Computed values

C4H4O4N2 in P21/c | r2SCAN+rVV10 | averaged C self-IFC 799 N/m | averaged H self-IFC 231 N/m | averaged O self-IFC 401 N/m | averaged N self-IFC 890 N/m
Ag2CdP2S6 in C2/c | r2SCAN+rVV10 | averaged Ag self-IFC 60 N/m | averaged Cd self-IFC 74 N/m | averaged P self-IFC 350 N/m | averaged S self-IFC 155 N/m
Mg2ZnWN4 in I-42m | r2SCAN meta-GGA | averaged Mg self-IFC 176 N/m | averaged Zn self-IFC 122 N/m | averaged W self-IFC 798 N/m | averaged N self-IFC 287 N/m
Ta2S3 in P6322 | r2SCAN meta-GGA | averaged Ta self-IFC 302 N/m | averaged S self-IFC 206 N/m
La5Pd2O12 in C2/m | r2SCAN meta-GGA | averaged La self-IFC 173 N/m | averaged Pd self-IFC 559 N/m | averaged O self-IFC 148 N/m
NaBS2 in R-3c | r2SCAN meta-GGA | averaged Na self-IFC 20 N/m | averaged B self-IFC 322 N/m | averaged S self-IFC 201 N/m
Ag2NiInF8 in P2/m | r2SCAN+U | averaged Ag self-IFC 123 N/m | averaged Ni self-IFC 222 N/m | averaged In self-IFC 305 N/m | averaged F self-IFC 94 N/m
SrCrSi4O10 in P4/ncc | r2SCAN+U | averaged Sr self-IFC 108 N/m | averaged Cr self-IFC 254 N/m | averaged Si self-IFC 772 N/m | averaged O self-IFC 367 N/m
Ag3AsO4 in R3c | r2SCAN meta-GGA | averaged Ag self-IFC 64 N/m | averaged As self-IFC 706 N/m | averaged O self-IFC 218 N/m
BaCu2SiSeS3 in P1 | r2SCAN meta-GGA | averaged Ba self-IFC 63 N/m | averaged Cu self-IFC 69 N/m | averaged Si self-IFC 276 N/m | averaged Se self-IFC 131 N/m | averaged S self-IFC 151 N/m
RbAuH4 in C2/c | r2SCAN meta-GGA | averaged Rb self-IFC 26 N/m | averaged Au self-IFC 380 N/m | averaged H self-IFC 97 N/m
BaAu2GeSe4 in I222 | r2SCAN+rVV10 | averaged Ba self-IFC 44 N/m | averaged Au self-IFC 104 N/m | averaged Ge self-IFC 207 N/m | averaged Se self-IFC 123 N/m
Ag2HgGeS4 in Pc | r2SCAN meta-GGA | averaged Ag self-IFC 43 N/m | averaged Hg self-IFC 64 N/m | averaged Ge self-IFC 238 N/m | averaged S self-IFC 131 N/m
Cu2CdIn2Se5 in Cm | r2SCAN+rVV10 | averaged Cu self-IFC 62 N/m | averaged Cd self-IFC 90 N/m | averaged In self-IFC 134 N/m | averaged Se self-IFC 128 N/m
thortveitite-type Y2Si2O7 | r2SCAN meta-GGA | averaged Y self-IFC 250 N/m | averaged Si self-IFC 720 N/m | averaged O self-IFC 300 N/m
Mg2GeS4 in I-42m | r2SCAN meta-GGA | averaged Mg self-IFC 106 N/m | averaged Ge self-IFC 280 N/m | averaged S self-IFC 142 N/m
hexagonal perovskite Ba3ErRu2O9 | r2SCAN meta-GGA | averaged Ba self-IFC 79 N/m | averaged Er self-IFC 267 N/m | averaged Ru self-IFC 560 N/m | averaged O self-IFC 172 N/m
Mn5O9F in P1 | r2SCAN+U+rVV10 | averaged Mn self-IFC 431 N/m | averaged O self-IFC 243 N/m | averaged F self-IFC 135 N/m
LiPrSn in P63mc | r2SCAN meta-GGA | averaged Li self-IFC 45 N/m | averaged Pr self-IFC 79 N/m | averaged Sn self-IFC 79 N/m
La3Os2O10 in C2/m | r2SCAN meta-GGA | averaged La self-IFC 151 N/m | averaged Os self-IFC 712 N/m | averaged O self-IFC 197 N/m
Cr2(CN2)3 in R-3c | r2SCAN meta-GGA | averaged Cr self-IFC 300 N/m | averaged C self-IFC 883 N/m | averaged N self-IFC 536 N/m
Sr3Zn2P4 in C2/m | r2SCAN meta-GGA | averaged Sr self-IFC 78 N/m | averaged Zn self-IFC 80 N/m | averaged P self-IFC 109 N/m
rock-salt MgO | r2SCAN meta-GGA | averaged Mg self-IFC 195 N/m | averaged O self-IFC 202 N/m
Mg3SeO6 in R-3 | r2SCAN meta-GGA | averaged Mg self-IFC 172 N/m | averaged Se self-IFC 726 N/m | averaged O self-IFC 254 N/m
Cs2Ni3Se4 in Fmmm | r2SCAN+rVV10 | averaged Cs self-IFC 34 N/m | averaged Ni self-IFC 160 N/m | averaged Se self-IFC 135 N/m
MgCoF4 in I41md | r2SCAN+U | averaged Mg self-IFC 191 N/m | averaged Co self-IFC 217 N/m | averaged F self-IFC 122 N/m
NaLaTiO4 in P4/nmm | r2SCAN meta-GGA | averaged Na self-IFC 35 N/m | averaged La self-IFC 200 N/m | averaged Ti self-IFC 478 N/m | averaged O self-IFC 180 N/m
HgS2O7 in P21/c | r2SCAN meta-GGA | averaged Hg self-IFC 114 N/m | averaged S self-IFC 1191 N/m | averaged O self-IFC 369 N/m
α2-Ti3Al | r2SCAN meta-GGA | averaged Ti self-IFC 138 N/m | averaged Al self-IFC 134 N/m
GaPSe2S2 in P1 | r2SCAN+rVV10 | averaged Ga self-IFC 166 N/m | averaged P self-IFC 323 N/m | averaged Se self-IFC 139 N/m | averaged S self-IFC 157 N/m
CaY2Si2S8 in Cc | r2SCAN meta-GGA | averaged Ca self-IFC 56 N/m | averaged Y self-IFC 108 N/m | averaged Si self-IFC 330 N/m | averaged S self-IFC 146 N/m
TiOF2 in C2221 | r2SCAN+rVV10 | averaged Ti self-IFC 450 N/m | averaged O self-IFC 253 N/m | averaged F self-IFC 134 N/m